{"formula": "Zr3GeO8", "sg": "P-43m", "xc": "HISS", "isotropic shear modulus μ (Hill approximation) [GPa]": 111.1, "E_Hill [GPa]": 291.0, "highest Γ-point phonon frequency of the simulation cell [cm⁻¹]": 802.6, "Poisson's ratio (Voigt–Reuss–Hill average)": 0.309, "aggregate compressional wave velocity VP [km s⁻¹]": 8.079, "aggregate shear-wave velocity VS [km s⁻¹]": 4.244}